Calculated properties

When Sn in place of Ge or Si at the interface of Ge on Si0.25Ge0.75(001) (1.59×10¹⁴ per cm²) is calculated with HSE (remark: the alloy is an ordered stand-in), the energy for Si-site substitution in the Si0.25Ge0.75 interior with respect to the main interfacial site is 0.01 eV, the substitutional impurity energy in the first atomic plane of germanium, referenced to the principal interfacial site is 0.01 eV, the energy for Ge-site substitution in the second atomic layer of Ge with respect to the main interfacial site is 0.00 eV and the relative energy when substituting for Ge in the bulk-like region of Ge (main interface site = 0) is 0.01 eV.
We ran HSE on Sb in place of Si at the interface of NiSi2(001) on Si(001) (1.69×10¹⁴ per cm²) (remark: an idealized interface; the same calculation in r2SCAN failed its lab check) and found that its relative energy when substituting for Si in the bulk-like region of Si (main interface site = 0) is 0.27 eV, its energy for Si-site substitution in the third atomic layer of Si with respect to the main interfacial site is 0.00 eV and its energy for Si-site substitution in the NiSi2 interior with respect to the main interfacial site is 1.15 eV.